DFT results

Q: What does r2SCAN+D4 give for Hg3AlBr4 (P-1)?
A: The volume is 31.9 Å³ per atom.

Q: What does r2SCAN+rVV10 give for CsMoBr3 (P-6m2) (remark: the magnetic order is undecided)?
A: The magnetic moment is 0.00 μB per atom.